First-principles data

With DFT-LDA, we obtain for Sc$_2$TaNbO$_8$ in Immm, No. 71 (remark: doubtful: it includes the strain energy of another functional's geometry) an enthalpy of mixing ΔH$_{mix}$ from the Cmmm end members ScTaO$_4$ and ScNbO$_4$ of 0.120 meV atom⁻¹.